Computed values

bare Rh(111) slab, Cl atom (bonded to 3 Rh of the surface; one of 2 alike) of the adsorbed product of the step TiCl3* → TiCl2* + Cl* (earlier: TiCl4 dissociates at its bond to Cl), 1.01 nm⁻² coverage by r2SCAN ΔSCF on r2SCAN+rVV10 geometries (remark: its lab check passed, but had no case like this; the product may have lower forms) -> Cl 2p3/2 core-level binding energy relative to EF (calibrated against one experimental peak) 198.57 eV
oxidative addition of HBr to Ir(acac)(CO) to form IrH(acac)Br(CO) in the gas phase, acac: acetylacetonate by ωB97X-D3(BJ) -> net charge on the Ir atom in reactant 1 by Hirshfeld partitioning 0.11 e, reacting Br-H bond distance in reactant 2 1.42 Å, Mayer bond order in reactant 2 of the Br–H bond involved in the reaction 0.99, q(Br) (Hirshfeld, second reactant) -0.10 e
substitutional F on the O site in amorphous Ga-Zn-O (Ga:Zn = 2:1), O site, d(O–Ga) = 1.84, 1.88 Å and d(O–Zn) = 1.96 Å in the pristine structure, EF = E_CBM, chemical potentials from ½F₂ and ½O₂ by HSE06 (remark: a learned potential made the glass; not checked against measurements; one site in one model) -> energy required to form the defect in charge state -1 0.49 eV
SiO2 on the polar faces of GaN, N atom (bonded to 1 Si at 1.83 Å and 3 Ga at 1.93 to 1.96 Å; 3.1 Å from the defect's centre; 0.7 Å into the GaN from the interface at the N face (000-1) of GaN) at an N dangling bond (backed by three Ga) with O in place of the N (charge 0; 1.1 Å into the GaN from the interface at the N face (000-1) of GaN) in a stack by HSE06 ΔSCF (remark: atoms' shifts narrowly missed their lab check; one small model of the interface) -> ΔBE (N 1s, same atom, with defect minus without) 0.10 eV
amorphous phase of In-Ga-Zn-O with 5:1:6 cation stoichiometry, Zn atom (with a share of the trapped electrons; neighbours O at 1.97, 1.98 and 2.06 Å; nearest metal In at 2.60 Å; 1.74 Å from the defect) at an O vacancy (charge 0; the missing O was bonded to 1 In and 2 Zn; nearest metals In at 1.3 Å, Zn at 1.7 Å, Zn at 2.7 Å, Zn at 2.8 Å and Zn at 3.2 Å) by r2SCAN ΔSCF (remark: not checked against measurements; a learned potential made the glass; includes a lasting rearrangement of the glass) -> Zn 2p chemical shift in binding energy, referenced to the average of all Zn sites in the defect-free film 0.15 eV
interstitial Cu at the (11-21) twin boundary in WC-type TaN, one solute atom per 0.66 nm² by r²SCAN (remark: not checked against measurements; the host has moments that may be an artifact) -> effect of solute on work of separation, per solute atom, Rice-Wang (positive = cohesion-enhancing, negative = embrittling), ground-state solute site on either fracture surface -3.99 eV, areal change in separation energy caused by the solute, for the most favorable site on either fracture surface -0.97 J/m², free surface segregation energy E_seg (bulk TaN interstitial reference, solute in its lowest-energy site on either fracture surface, exothermic negative) -7.62 eV
zinc segregated at the Cu(111)∥N-terminated wz-AlN(000-1) coincidence interface, solute coverage 1 atom per 0.72 nm², 13:9 coincidence cell, 13.9° rotation, AlN strained -2.2% and -2.2% by r²SCAN (remark: this method missed its lab check; an idealized interface, with no sites tried inside the AlN; the cell's two interfaces act on each other across the thin layer; the conductor would break within itself first; the fracture surfaces are metastable; includes a transfer of charge that parted faces wouldn't have) -> free-surface minus interface segregation energy per solute atom (Rice-Wang, negative = embrittling), with the solute on the AlN fracture surface -1.41 eV, solute effect on work of separation, ΔW_sep per unit area, solute on the AlN cleavage surface -0.31 J/m²
Hf₀.₅Zr₀.₅O₂:Sc (Pca2₁, 12.5% cation-site substitution, 3.12% of O sites vacant for charge balance), (111) film, -2% biaxial strain, Hf₁₄Zr₁₄Sc₄O₆₂ SQS cell, homogeneous polarization switching via the tetragonal phase by r²SCAN (remark: not checked against measurements; the polar phase is strongly distorted) -> polarisation switching barrier 19.0 meV per formula unit, energy offset of the reversed-polarization state from the starting state, without dopant migration 10.8 meV per formula unit, Ps = ΔP/2 along the c axis 40.4 μC cm⁻²
amorphous indium-zinc oxide (5:1 In:Zn), In atom (bonded to 5 O; 3.91 Å from the defect) at an O vacancy holding one H (charge -1; as H on metal; the missing O was bonded to 3 In; nearest metals In at 1.7 Å, In at 1.9 Å, In at 2.3 Å, Zn at 3.0 Å and In at 3.8 Å) by r²SCAN (remark: such values missed their lab check, which had only other elements; a learned potential made the glass; it may ionize in a larger cell; metals trap two of the electrons, and in HSE06 such forms are almost never as stable as charge +1) -> ¹¹⁵In quadrupolar coupling constant C_Q 175 MHz, ηQ 0.65
Q³ α-cristobalite SiO₂(101) surface (4.9 SiOH nm⁻²), those unreacted O-H bonds that were held in place (5 per cell) around the step O-H* + SiH2I2 → O-SiH2I* + HI, cell area 1.6 nm² by finite-field PBEsol (remark: not checked against measurements; each bond is taken as a local mode) -> total IR intensity of their stretching modes before the reaction step (electric field normal to the surface) 35 km/mol
TiN (Fm-3m), Ir diffusion by exchange with a vacancy, substitutional on the Ti site, paired with V_Ti by optB86b-vdW on r2SCAN geometries (remark: the same calculation in r2SCAN missed its lab check) -> activation energy of diffusion at a fixed vacancy concentration 3.39 eV
amorphous In-Ga-Zn oxide (In:Ga:Zn = 1:4:1), O atom (bonded to 1 In and 2 Ga; 2.96 Å from the defect) at interstitial H (charge +1; as a hydroxyl; nearest metals Ga at 2.2 Å, Zn at 2.4 Å, Ga at 2.7 Å, In at 2.8 Å and In at 2.9 Å) by r²SCAN (remark: such values missed their lab check; a learned potential made the glass) -> ¹⁷O quadrupolar coupling constant C_Q 4.88 MHz, ηQ 0.37
vanadium-doped SiGe (F-43m) with a dopant concentration of 3.7×10²⁰ atoms/cm³ (1.56% of the silicon replaced), atomically ordered alloy, neutral dopants on a regular lattice, r2SCAN cell of the dopant-free crystal, SOC off by r²SCAN (remark: not checked against measurements) -> ε̄_d(min) − EV of the V d level in the conduction band, minority spin 1.94 eV, bottom of the V d level in the conduction band in the minority-spin channel, referenced to the valence band maximum 1.60 eV, E_top of the minority-spin V d conduction-band level − E_VBM 2.27 eV, occupancy of the minority-spin V d resonance in the conduction band 0.0 %, share on V of the minority-spin V d level in the conduction band 32 %
amorphous In-Ga-Zn oxide (In:Ga:Zn = 10:1:1), O atom (bonded to 2 In, 1 Ga and 1 Zn; 3.13 Å from the defect) at an O vacancy holding two H (charge +2; as one H on metal and a hydroxyl; the missing O was bonded to 2 Ga and 1 Zn; nearest metals Ga at 1.8 Å, Zn at 1.9 Å, Ga at 2.8 Å, Ga at 3.2 Å and In at 3.5 Å) by r²SCAN (remark: such values missed their lab check; a learned potential made the glass) -> ¹⁷O quadrupolar coupling constant C_Q 3.64 MHz, ηQ 0.83
amorphous Ga2O3, H atom (neighbours Ga at 1.57 Å (which has 4 O); nearest O at 2.38 and 2.43 Å) at an O vacancy with one H 2.1 Å away (charge -1; as H on metal; the missing O was bonded to 3 Ga; the metals nearest to the vacant site are Ga at 1.4 Å, Ga at 1.6 Å, Ga at 2.2 Å, Ga at 3.2 Å and Ga at 3.6 Å) by LAK on r2SCAN geometries (remark: such values missed their lab check, which had only other elements; a learned potential made the glass; metals trap two of the electrons) -> electric quadrupole coupling constant C_Q of the ²H nucleus 0.082 MHz, ηQ 0.05
4H-SiC, H interstitial paired with vanadium replacing Si, 4H polytype, charge +1, spin 1/2, on the quasi-cubic site of Si, about C1 symmetry, nucleus: Si with 4 C at 1.85 to 1.95 Å and 1 V at 2.58 Å, 2.58 Å from the atom with the most spin by PBEsol on HSE06 geometries -> atomic spin population (Voronoi partitioning) 0.013 electrons